We ran PBE0-D3(BJ)/SMD//B3LYP-D4 on the Ge-Si bond-breaking step in wet etching of SiGe (modeled by the GeH₂(SiH₃)-SiH₃ cluster) by liquid water (no-adduct direct mechanism, +1 explicit H2O, neat water) (remark: this method missed its lab check; ωB97M-V's barriers for Ge and SiGe are far above those from measured etch rates) and found that its Gibbs energy barrier at 25 °C (largest rise from the reactants or any minimum reached first) is 201.0 kJ/mol and its log10 of the Eyring rate per bond in s⁻¹ (25 °C, in pure water) is -22.4.
We ran LC-ωPBE-D3(BJ)/SMD//B3LYP-D4 on hydrolysis of the Si–N bond in the silicon nitride cluster model SiF₃-NHSiH₃ by water in aqueous solution (in neat water with 6 additional explicit waters, associative route) (remark: this method missed its lab check; rough, as its top isn't a saddle; ωB97M-V's Si-N barriers are far below those from measured etch rates) and found that its Gibbs energy barrier at 25 °C (largest rise from the reactants or any minimum reached first) is 26.8 kJ/mol and its log10 of the Eyring rate per bond in s⁻¹ (25 °C, in pure water) is 8.1.
When the Si–N bond-breaking reaction of Si(NH₂)₂(OH)-NH₂ (a cluster representing silicon nitride) with HF and H₃PO₄ in water (with 3 extra water molecules treated explicitly, 1 mol L⁻¹ preassembled etchant, via an associative pathway) is calculated with ωB97M-V/C-PCM//B3LYP-D4 (remark: this method missed its lab check; ωB97M-V's Si-N barriers are far below those from measured etch rates), the Gibbs energy barrier at 25 °C (largest rise from the reactants or any minimum reached first, even off the path) is 56.9 kJ/mol and the log10 of the Eyring rate per bond in s⁻¹ (25 °C, 1 mol/L of preassociated etchant) is 2.8.
When H₂SO₄ attack on an In(OH)₂(H₂O)-PH₂ cluster representing InP with In–P bond rupture in aqueous medium (microsolvated by 3 additional H2O, c(preassociated etchant) = 1 mol/L, entering ligand first adds to the metal center) is calculated with ωB97M-V/SMD//B3LYP-D4 (remark: this method missed its lab check; the metal has fewer neighbors than in many solids, so may react far more easily than its film; the metal may hold too few waters; ωB97M-V's barriers on metals are below measured ones), the Gibbs energy barrier at 25 °C (largest rise from the reactants or any minimum reached first, even off the path) is 87.7 kJ/mol and the log10 of the Eyring rate per bond in s⁻¹ (25 °C, 1 mol/L of preassociated etchant) is -2.6.
When the aqueous oxidation of the Si(OH)₂-Si back bond at an edge site of an H-capped Si10 cluster modelling silicon (100), by H₂O₂ with HCl (3 explicit H2O added, c(etchant) = 1 mol/L, etchant parts already associated, alternative path other than the lowest, multistep oxidation) is calculated with ωB97M-V/C-PCM//B3LYP-D4 (remark: this method missed its lab check; probably too high, as this functional overestimates saddles with a long O-O bond), the Gibbs energy barrier at 25 °C (largest rise from the reactants or any minimum reached first) is 103.4 kJ/mol.
When the aqueous oxidation of the Si-Si bond of SiHF2-SiH3 (a cluster model of silicon) by peracetic acid with HF (3 further explicit waters, etchant at 1 mol/L, its parts already together, multistep oxidation) is calculated with PBE0-D3(BJ)/SMD//B3LYP-D4 (remark: this method missed its lab check), the Gibbs energy barrier at 25 °C (largest rise from the reactants or any minimum reached first) is 42.4 kJ/mol and the log10 of the Eyring rate per bond in s⁻¹ (25 °C, 1 mol/L of preassociated etchant) is 5.4.
We ran ωB97M-V/C-PCM//B3LYP-D4 on H₃PO₄ attack on a Si(OH)₂F-OSiH₃ cluster representing SiO₂ with Si–O bond rupture in aqueous medium (1 M etchant, 2 more waters treated explicitly, associative channel) (remark: this method missed its lab check) and found that its Gibbs energy barrier at 25 °C (largest rise from the reactants or any minimum reached first) is 54.0 kJ/mol and its log10 of the Eyring rate per bond in s⁻¹ (25 °C, 1 mol/L of etchant) is 3.3.
When the oxidation of the Ge–Si bond in GeH(OH)₂-SiH₃ (a cluster model of SiGe) by aqueous H₂O₂ in the presence of HCl (3 extra waters included explicitly, relative to the preassociated etchant at 1 M, multistep oxidation path) is calculated with r²SCAN-D4/SMD//B3LYP-D4 (remark: this method missed its lab check; ωB97M-V's barriers for Ge and SiGe are far above those from measured etch rates), the Gibbs energy barrier at 25 °C (largest rise from the reactants or any minimum reached first) is 63.6 kJ/mol and the log10 of the Eyring rate per bond in s⁻¹ (25 °C, 1 mol/L of preassociated etchant) is 1.6.
We ran ωB97M-V/C-PCM//B3LYP-D4 on H₃O⁺-mediated In–N bond hydrolysis in In(NH₂)₂(NH₃)–NHIn(NH₂)₂(NH₃) (InN cluster model) in aqueous solution (3 additional explicit water molecules, 1 M etchant, hydrolysis) (remark: this method missed its lab check; the metal has fewer neighbors than in many solids, so may react far more easily than its film; the metal may hold too few waters; ωB97M-V's barriers on metals are below measured ones; forms with a further bridge, which can be much lower, were left out) and found that its Gibbs energy barrier at 25 °C (largest rise from the reactants or any minimum reached first) is 76.1 kJ/mol and its log10 of the Eyring rate per bond in s⁻¹ (25 °C, 1 mol/L of etchant) is -0.5.
We ran ωB97M-V/C-PCM//B3LYP-D4 on the aqueous cleavage of the Si-N bond of Si(NH2)F2-N(SiH3)2 (a cluster model of silicon nitride) by HO2⁻ (keeping its O-O bond) (3 further explicit waters, etchant at 1 mol/L, associative path) (remark: this method missed its lab check; probably overstates the barrier, as another protonated group would leave first; ωB97M-V's Si-N barriers are far below those from measured etch rates) and found that its Gibbs energy barrier at 25 °C (largest rise from the reactants or any minimum reached first) is 56.9 kJ/mol and its log10 of the Eyring rate per bond in s⁻¹ (25 °C, 1 mol/L of etchant) is 2.8.
When HF attack on a Si(OH)₂F-OSi(OH)₃ cluster representing SiO₂ with Si–O bond rupture in aqueous medium (microsolvated with 1 extra H2O, 1 mol·L⁻¹ etchant, associative (via adduct)) is calculated with PBE0-D3(BJ)/SMD//B3LYP-D4 (remark: this method missed its lab check), the Gibbs energy barrier at 25 °C (largest rise from the reactants or any minimum reached first) is 56.2 kJ/mol and the log10 of the Eyring rate per bond in s⁻¹ (25 °C, 1 mol/L of etchant) is 3.0.
We ran ωB97M-V/C-PCM//B3LYP-D4 on the oxidation of the Si–C bond in Si(OSiH₃)(OH)₂-CH₃ (a cluster model of a low-k organosilicate dielectric) by aqueous H₂SO₅ (3 extra waters included explicitly, relative to the preassociated etchant at 1 M, multistep oxidation path) (remark: this method missed its lab check; probably too high, as this functional overestimates saddles with a long O-O bond) and found that its Gibbs energy barrier at 25 °C (largest rise from the reactants or any minimum reached first) is 158.9 kJ/mol and its log10 of the Eyring rate per bond in s⁻¹ (25 °C, 1 mol/L of preassociated etchant) is -15.0.